| Crystal | Symmetry | Case | Theory | Remark | Result |
|---|---|---|---|---|---|
| single B-for-Rh substitution in the uppermost atomic plane of Rh(100) | - | B displaced from the lattice site after relaxation | r2SCAN+rVV10 on rescaled rev-vdW-DF2 geometries | the same calculation in rev-vdW-DF2 missed its lab check on pure metals | E_form(B_Rh) with respect to BH3(g) − 3/2 H2(g) and solid Rh -1.25 eV; ΔE_seg (this site minus the equivalent site at 3.7 Å depth) -1.49 eV |
| the aqueous cleavage of the Si-C bond of Si(OH)3-C2H5 (a cluster model of a low-k film, as made or after a plasma) by water | - | 3 further explicit waters, in pure water, an alternative to the lowest path found, direct path with no adduct | ωB97M-V/C-PCM//B3LYP-D4 | this method missed its lab check | free energy of activation ΔG_act (25 °C, max. rise from reactants or any prior minimum) 211.7 kJ mol⁻¹ |
| Al–acac bond scission (Al(acac)(CH3)2* → Al(CH3)2* + acac*) over Al/Ir-terminated IrAl(110) | - | acac: acetylacetonate | RPBE//rev-vdW-DF2 | this method puts whole depositions too far uphill; a bond is so stretched that an adsorbate may be little more than its pieces | reaction energy with each species adsorbed separately 0.26 eV |
| solid Zn(tmeda)(C4H7)2 (C4H7 has SMILES [CH-]=C(C)C) | - | molecular crystal, space group P21/c, Z = 4 in the primitive cell | rev-vdW-DF2 | this method missed its lab check on differences between like compounds; this functional's sublimation energies depend on the pseudopotentials | static sublimation energy without vibrational contributions 122.4 kJ mol⁻¹; latent heat of sublimation at 298 K, estimated by subtracting 2RT from the static energy 117.4 kJ mol⁻¹; E_coh (relative to isolated molecules at the in-crystal geometry) 128.3 kJ mol⁻¹; energy change on relaxing an isolated molecule from its crystal geometry -6.0 kJ mol⁻¹ |
| wurtzite Al0.75Sc0.25N with La on 8.33% of the cation sites | - | stress-free, one quasi-random Al32Sc12La4N48 cell, single domain | r2SCAN+rVV10 | not checked against measurements | C11 270 GPa; C12 142 GPa; C13 118 GPa; C33 234 GPa; C44 82 GPa |
| gas-phase dissociative ionization e⁻ + SeH(SMe) → SeH⁺ + SMe + 2 e⁻ | - | - | PBE0-D3(BJ)//ωB97X-D3(BJ) | not checked against measurements | thermodynamic threshold (T = 0 K) 12.14 eV |
| gas-phase reaction SnMe3(OEt) → SnMe3(OH) + C2H4 | - | - | CCSD(T)//PBE0-D3(BJ) | not checked against measurements | enthalpy of activation at 298 K (one step) 256.9 kJ mol⁻¹ |
| Si(110) with a monolayer of H (one on each outermost Si atom) | - | etch step (*Si)(*SiH)2Si(OH) + H2O(g) → (*Si)(*SiH)Si(OH)2 + *SiH2 (H2O breaking the Si-Si chain bond), 1.25 nm² supercell | r2SCAN+rVV10 | - | newly formed Si–O bond distance in the product state 1.65 Å; newly formed Si–H bond distance in the product state 1.49 Å |
| O_i defect in amorphous Ga-Zn oxide, cation ratio Ga:Zn = 1:5 | - | site that at defect charge 0 hosts a peroxo group, with three O–Zn bonds of 2.01, 2.05 and 2.08 Å from one O and two of 2.00 and 2.14 Å from the other | DD-PBE0 | a learned potential made the glass; not checked against measurements, and a related check on crystals missed; a single hole may be bound too weakly; one site in one model; includes a lasting rearrangement of the glass; a lower form of another sort isn't counted | (−/2−) thermodynamic transition level below the conduction band edge 2.27 eV; (−/2−) thermodynamic transition level above the valence band edge 1.36 eV |
| monoclinic gallium(III) oxide | - | carbon atom occupying an oxygen lattice site (CO), threefold (two tetrahedral Ga neighbors) O site, neutral, C relaxed off the site, 1e20 defects/cm³, 300 K, relaxation-time approximation | r2SCAN + T-matrix and Boltzmann transport | this method missed its lab check | phonon frequency at 50% cumulative lattice thermal conductivity 2.1 THz; MFP below which phonons contribute 50% of the lattice thermal conductivity 90 nm |
| HCOOH on the bare RuO2(110) surface | - | coverage 0.85 × 10¹⁴ cm⁻², molecular state | rev-vdW-DF2 | at best metastable, as a reacted form is lower in r2SCAN+rVV10 | shortest interfacial O-Ru bond, adsorbate O to substrate Ru 2.12 Å |
| K3Au5Tl | Imma | r2SCAN structure, axes a < c < b | r2SCAN + Boltzmann transport with a constant mean free path | not checked against measurements | orbital MR (B ⊥ I, Bλ = 100 T nm, three-axis average) 4.5 %; orbital MR (B ⊥ I, Bλ = 1000 T nm, three-axis average) 91 %; ordinary (orbital) longitudinal magnetoresistance averaged over three axes at a field–mean-free-path product of 100 T nm 2.9 %; ordinary (orbital) longitudinal magnetoresistance averaged over three axes at a field–mean-free-path product of 1000 T nm 34 % |
| isolated Pd⁰–Cs⁰ atom pair | - | lowest-lying state found, measured from the free-atom dissociation limit | scalar-relativistic LDA | not checked against measurements | interatomic potential at 0.8 Å 690.1 eV; interatomic potential at 0.9 Å 436.9 eV; interatomic potential at 1 Å 273.7 eV; interatomic potential at 1.1 Å 171.1 eV; interatomic potential at 1.2 Å 107.1 eV; interatomic potential at 1.3 Å 67.23 eV |
| Cl-doped SnO2 (P42/mnm, 3.12% of O sites substituted, 1.7×10²¹ cm⁻³) | - | periodic array of neutral dopants, at the undoped r2SCAN lattice, site symmetry mm2 | r²SCAN | not checked against measurements; another form is close in energy, and other methods may prefer it | change in the Fermi level's height above the CBM on including SOC (rigid bands of the undoped host filled with as many electrons) -0.001 eV |
| Br loss from adsorbed MoO2(NH2)Br to give MoO2(NH2)* and Br* on β-Mo2N(001) with Mo/N termination | - | - | rev-vdW-DF2 | this method missed its lab check | E_TS − E_IS, with the adsorbed reactant as initial state 0.26 eV |
| iridium | Fm-3m, #225 | unsupported (100) film with a thickness of 0.77 nm, made, thickness of 4 atomic planes | RPBE on rescaled r2SCAN geometries | - | DOS at E_F 1.61 states/(eV atom) |
| nitrogen vacancy (V_N) in the vicinity of the Al2O3/GaN(0001) interface | - | 6.2 Å into the GaN from interface 2, the N face, (000-1), of GaN against Al2O3, total charge +2, reaction: H in the N vacancy → the vacancy + H on a nearby anion | r2SCAN + transition-state theory with a kT/h prefactor | one path at one site in one model; not checked against measurements | log10 of the forward rate constant (s⁻¹) from the ZPE-corrected barrier at 125 °C -15.5; log10 of the forward rate constant (s⁻¹) from the ZPE-corrected barrier at 400 °C -3.7 |
| bare Mo(110) surface relative to amorphous SiO2 with 4.1 OH nm⁻² | - | initial uptake of MoCl5 after the inhibitor 1,3-dimethylimidazol-2-ylidene (100 Pa; a layer with a one-molecule gap in each cell wherever it stays), gas-phase precursor at a pressure of 10 Pa | transition-state theory on rev-vdW-DF2//r2SCAN+rVV10 (no better than guessing on published processes) | this method missed its lab check on sticking probabilities; first steps on ideal surfaces, not a film's selectivity; one patch of a glass that a learned potential made; the slab has a lower form; this approach missed its lab check on selectivity; uptake on Mo(110) may be too high; uptake on SiO2 may be too low | orders of magnitude by which uptake on Mo(110) is faster than on SiO2 at 250 °C 2.0; orders of magnitude by which uptake on Mo(110) is faster than on SiO2 at 400 °C 2.5; orders of magnitude by which uptake on Mo(110) is faster than on SiO2 at 550 °C 2.8 |
| (0001)-oriented β-Si3N4 with surface concentrations of 6.0 × 10¹⁴ OH/cm² and 6.0 × 10¹⁴ NH/cm² | - | Si atom (in C3H9Si; bonded to 3 C, and to O of the surface) of the adsorbed product of the step O-H* + SiMe3(NMe2) → O-SiMe3* + HNMe2, adsorbed at an areal density of 0.67/nm² | r2SCAN ΔSCF on r2SCAN+rVV10 geometries | its lab check passed, but had no case like this; the surface is metastable, as it has a lower form; the product may have lower forms | Si 2p3/2 binding energy (referenced to the vacuum level of the adsorbate-free surface, calibrated to one measured line) 106.50 eV; Si 2p3/2 CLS relative to the substrate component -0.59 eV; initial-state contribution to the substrate-referenced silicon 2p3/2 binding-energy shift -1.22 eV; Si 2p3/2 final-state shift vs. the substrate line 0.63 eV |
| Ti-substituted ZrO2 (monoclinic, P21/c) with a Ti cation fraction of 6.25% | - | +1% biaxial strain relative to the polar phase's (111) plane, lowest-energy orientation for this phase, one Zr30Ti2O64 SQS cell | DFT-LDA | not checked against measurements | average clamped static dielectric constant 22.1; ε_⊥ at constant strain (long axis ≈55°, twofold axis ≈55° to the film normal, normal within the obtuse monoclinic angle) 23.4; average ion-clamped dielectric constant ε_∞ 5.64; ε_min^S (static, smallest principal value) 18.9; intermediate principal static dielectric constant at constant strain 22.9; highest principal static k value at fixed strain 24.6 |
| CsCl-type LuPd | Pm-3m | - | r2SCAN + Boltzmann transport | this method missed its lab check | ρ_ph(295 K) 7.76 μΩ cm; ρ_ph(373 K) 9.86 μΩ cm; ρ_ph(673 K) 17.9 μΩ cm |
| CuCl2(001) facet | - | reaction Cu* + 2 Cl* + CO(g) → Cu vacancy + CuCl2(CO)(g) at a top Cu atom (originally bonded to 4 Cl), surface unit cell of 1.67 nm² | rev-vdW-DF2//r2SCAN+rVV10 | not checked against measurements; a lower magnetic state may exist; its electronic state is in doubt | overall ΔE per removed atom 2.16 eV |
| solid Rh(C8H12)(C9H7) (C8H12 has SMILES CC1=C(C)C(C)=C1C, C9H7 has SMILES c1cc[c-]2cccc2c1) | - | molecular crystal, space group P21, 2 formula units per primitive cell, hypothetical packing copied from the Co analogue | r2SCAN-D4//rev-vdW-DF2 | the same calculation in rev-vdW-DF2 missed its lab check on differences between like compounds | static sublimation energy without vibrational contributions 95.1 kJ mol⁻¹; enthalpy of sublimation at 298 K 89.6 kJ mol⁻¹; D4 London dispersion contribution to the sublimation energy (no vibrations) 67.3 kJ mol⁻¹ |
| OH-terminated m-HfO2(-111) (terminal OH: 2.3 nm⁻², bridging OH: 2.3 nm⁻²) | - | C atom (bonded to 3 H and Si; one of 3 alike) of intact adsorbed SiMe3Cl, adsorbed at an areal density of 0.76/nm² | PBEsol ΔSCF on r2SCAN+rVV10 geometries | its lab check passed, but had no case like this; at best metastable, as a reacted form is lower | C 1s binding energy (referenced to the vacuum level of the adsorbate-free surface, calibrated to one measured line) 289.51 eV |
| amorphous Al2O3 with 7.2 OH per nm² | - | O atom (bonded to S) of intact adsorbed MeSO3H, coverage 0.90 per nm² | r2SCAN+rVV10 | one small patch, and a learned potential made the glass; the surface is metastable, as it has a lower form; at best metastable, as a reacted form is lower | O-S bond distance 1.42 Å; Δz above the uppermost heavy atom of the adsorbate-free surface 2.2 Å |
| gas-phase reaction Pt(PF3)3 → Pt(PF3)2 + PF3 | - | - | a collision-limit estimate on CCSD(T)//PBE0-D3(BJ) | not checked against measurements | log10 k_∞ (s⁻¹), upper bound, 200 °C 5.4; log10 k_∞ (s⁻¹), upper bound, 300 °C 7.7; log10 k_∞ (s⁻¹), upper bound, 400 °C 9.3 |
| initially clean α-MoO3(010) surface with 1.5 O atoms per nm² each replaced by 2 F | - | surface unit cell of 1.29 nm² | HSE06//r2SCAN+rVV10 | the slab may be too thin | valence band maximum of the slab's upper half relative to vacuum -9.75 eV; LUMO energy of the top half of the slab with respect to the vacuum level -6.80 eV |
| gaseous Si(NMe2)(OH) | - | name: (dimethylamido)(hydroxo)silicon | binary-encounter-Bethe (BEB) theory on Hartree-Fock orbitals with an ωB97M-V threshold | not checked against measurements | 10 eV total electron ionisation (EI) cross-section 0.279 Å²; 12 eV total electron ionisation (EI) cross-section 0.972 Å²; 15 eV total electron ionisation (EI) cross-section 2.03 Å²; 20 eV total electron ionisation (EI) cross-section 4.55 Å²; 30 eV total electron ionisation (EI) cross-section 8.45 Å²; 50 eV total electron ionisation (EI) cross-section 11.7 Å² |
| amorphous InGaZnO4 of low density (5.24 g/cm³) | - | O atom (bonded to 1 In and 2 Ga at 1.81 to 2.14 Å), defect-free, quenched sample 2 | r²SCAN | such values missed their lab check; a learned potential made the glass | ¹⁷O QCC (C_Q) 5.17 MHz; asymmetry η_Q of the quadrupole coupling tensor 0.24 |
| Ta_Li at the 180° (11-20) DW in R3c-LiTaO3 | - | Y-wall, charge state +4, defect site (0.25, 0.25, 0.25) in rhombohedral coordinates of the non-polar reference structure, 81 Å² wall area per defect | PBEsol on r2SCAN+rVV10 geometries | not checked against measurements | clean-wall barrier for an equal wall area 0.105 eV |
| hydroxylated m-ZrO2(-111) with 4.5 bridging OH/nm² | - | reaction [C6H6N]* + Hf(NMe2)4 → NMe2* + [C6H6N]Hf(NMe2)3* (Hf(NMe2)4 = tetrakis(dimethylamido)hafnium) at a full inhibitor layer of aniline (bound by aniline + OH* → C6H6N* + H2O; 2.3 per nm²), 1.33 nm² surface unit cell | r2SCAN+rVV10 | not checked against measurements; from a constrained structure, not a true saddle; the top may be a constrained point on the way into the layer | saddle-point energy relative to the isolated reactants -0.51 eV |
| solid Ga(C5H13N3)H3 (C5H13N3 has SMILES CN(C)C(=N)N(C)C) | - | molecular crystal, space group P21/c, Z = 4 in the primitive cell | r2SCAN-D4//rev-vdW-DF2 | the same calculation in rev-vdW-DF2 missed its lab check on differences between like compounds | static sublimation energy without vibrational contributions 105.0 kJ mol⁻¹; latent heat of sublimation at 298 K, estimated by subtracting 2RT from the static energy 100.1 kJ mol⁻¹; D4 London dispersion contribution to the sublimation energy (no vibrations) 43.2 kJ mol⁻¹ |